K₂AgAuH₆ [I4/mmm]
functional: DFT (PBEsol)
hole conductivity effective mass (directional harmonic mean): 0.212 m₀
Hill shear modulus: 16.09 GPa
Hill Young's modulus E_H: 38.58 GPa
second-order elastic constant C11: 42.19 GPa
second-order elastic constant C12: 8.92 GPa
second-order elastic constant C13: 12.88 GPa

MgBe₂ZnSe₂S₂ [P2]
functional: mBEEF
remark: doubtful: the cell isn't fully relaxed
hole conductivity effective mass (directional harmonic mean): 0.550 m₀
mixing energy relative to MgBe₂ZnSe₄ and MgBe₂ZnS₄ in the P4̄2m structure: 12.65 meV atom⁻¹

Rb₂InBiI₆ [R3]
functional: optB88-vdW
hole conductivity effective mass (directional harmonic mean): 0.208 m₀

HgPb₂I₂Cl₂ [Cm]
functional: DFT (PBEsol)
hole conductivity effective mass (directional harmonic mean): 0.380 m₀
Hill shear modulus: 5.50 GPa
Hill Young's modulus E_H: 14.24 GPa
ω_max(Γ) of the simulation cell: 178.4 cm⁻¹
Poisson's ratio from the Hill-averaged bulk and shear moduli: 0.294
longitudinal wave speed c_L in a polycrystal: 1.768 km/s

Rb3K2AgBi2 [R-3m]
functional: r2SCAN+SOC
remark: doubtful: the gap is so narrow that the bands may be inverted
hole conductivity effective mass (directional harmonic mean): 0.649 m₀

KN₃ [R3̄m]
functional: DFT (r2SCAN)
hole conductivity effective mass (directional harmonic mean): 2.322 m₀

Lu2In3Ga3N8 [P3m1]
functional: DFT (r2SCAN)
hole conductivity effective mass (directional harmonic mean): 0.445 m₀

YAgSSe [P2₁]
functional: rMS-RPBEl
hole conductivity effective mass (directional harmonic mean): 0.553 m₀

CaAgSbO₄ [I4̄]
functional: vdW-DF-cx
remark: doubtful: it relaxed to a cell whose proportions differ from the given one's by over 8%
hole conductivity effective mass (directional harmonic mean): 4.375 m₀

Rb₂As₂Cl₃F₅ [P1]
functional: DFT (PBEsol)
remark: doubtful
hole conductivity effective mass (directional harmonic mean): 5.956 m₀

Rb2CuBi [Cmcm]
functional: DFT (PBEsol)
remark: doubtful
hole conductivity effective mass (directional harmonic mean): 1.584 m₀

MgGaAlSe₂Te₂ [P1]
functional: DFT (r2SCAN)
hole conductivity effective mass (directional harmonic mean): 0.946 m₀

NaLi₃Sr₂Te₄ [Cm]
functional: HLE17
hole conductivity effective mass (directional harmonic mean): 0.646 m₀

Sr₂AgAs [R3̄m]
functional: DFT (PBEsol)
remark: doubtful
hole conductivity effective mass (directional harmonic mean): 0.266 m₀

NaLi₂LaBi₂ [P3̄m1]
functional: DFT (PBEsol)
remark: doubtful: the gap is so narrow that the bands may be inverted
hole conductivity effective mass (directional harmonic mean): 0.263 m₀

NaAgO₂ [C2/c]
functional: DFT (LDA)
hole conductivity effective mass (directional harmonic mean): 2.582 m₀
Hill shear modulus: 18.71 GPa
Hill Young's modulus E_H: 49.61 GPa
Poisson's ratio from the Hill-averaged bulk and shear moduli: 0.326
longitudinal wave speed c_L in a polycrystal: 3.861 km/s

ScGaAl₂N₄ [P4̄2m]
functional: SCAN+rVV10
hole conductivity effective mass (directional harmonic mean): 2.265 m₀

TiPt₂S₂Se₄ [Cm]
functional: optB88-vdW
remark: doubtful: the gap is so narrow that the bands may be inverted
hole conductivity effective mass (directional harmonic mean): 0.531 m₀

Cs₂AgF₃ [Immm]
functional: DFT (PBEsol)
remark: doubtful
hole conductivity effective mass (directional harmonic mean): 4.737 m₀

KScSeTe [R3m]
functional: DFT (PBEsol)
hole conductivity effective mass (directional harmonic mean): 0.297 m₀
Hill shear modulus: 23.40 GPa
Hill Young's modulus E_H: 58.27 GPa
second-order elastic constant C11: 72.97 GPa
second-order elastic constant C12: 20.53 GPa

Ba₂HgS₂Br₂ [C2/m]
functional: DFT (r2SCAN)
remark: doubtful
hole conductivity effective mass (directional harmonic mean): 1.713 m₀

Rb₃GaP₂O₈ [C2/m]
functional: DFT (PBEsol)
remark: doubtful
hole conductivity effective mass (directional harmonic mean): 2.135 m₀

Pb₄Mg₂S₃Se₃ [C2/m]
functional: r2SCAN-L
remark: doubtful
hole conductivity effective mass (directional harmonic mean): 0.282 m₀

Rb2K3AuO2Te [Pmm2]
functional: r2SCAN+D4
remark: doubtful
hole conductivity effective mass (directional harmonic mean): 2.171 m₀